With HSE06 hybrid DFT, we obtain for ZrTi4Ir(010) (C2/m, No. 12) (6.7 Å thin film) a calculated E_gap of 0.00 eV.